compound & space group & system & method & remark & result \\
\hline
MnFeNi2 & Imm2, #44 & +1% (001) biaxial strain & DFT (PBEsol) & - & average volume per atom 10.7 Å³ per atom \\
InCuO & Cmme, #67 & - & SevenNet-0 (machine-learned potential) & doubtful: it relaxed to a cell whose proportions differ from the given one's by over 8% & average volume per atom 17.6 Å³ per atom \\
Ti3PtSi4 & Pm, #6 & +2% uniaxial deformation along [001], cell otherwise fixed & DFT (PBEsol) & - & mean nearest-neighbor separation 2.470 Å; shortest Ti–neighbor distance in the first coordination shell 2.500 Å; maximum first-shell bond length around titanium 2.784 Å \\
InB5As6 & Cm, #8 & - & PW91 & doubtful: it includes the strain energy of another functional's geometry & ΔE_f 0.13 eV/atom \\